Computed values

| formula | space group | system | method | result |
|---|---|---|---|---|
| orthorhombic La1 Nb1 O4 | Cmmm | lattice fixed to that of YNbO4 | mBJ | CBM effective mass 1.05 mₑ |
| tetragonal As2 Li1 Mn1 Sr1 | I-4m2 | - | PBEsol | formation energy -0.68 eV atom⁻¹ |